First-principles data

| formula | case | theory | remark | ⁶⁷Zn quadrupolar coupling constant C_Q [MHz] | quadrupolar asymmetry parameter ηQ |
|---|---|---|---|---|---|
| reduced-density amorphous InGaZnO4 (ρ = 5.24 g cm⁻³) | Zn atom (with a share of the trapped electrons; neighbours O at 2.01, 2.02 and 2.03 Å; nearest metal Zn at 2.56 Å; 1.86 Å from the defect) at an O vacancy holding one H (charge -1; as H on metal; the missing O was bonded to 1 In and 2 Zn; nearest metals In at 1.7 Å, Zn at 1.8 Å, Zn at 1.9 Å, Zn at 2.5 Å and Zn at 3.2 Å) | LAK on r2SCAN geometries | such values missed their lab check; a learned potential made the glass; metals trap two of the electrons, and in HSE06 such forms are almost never as stable as charge +1 | -10.5 | 0.83 |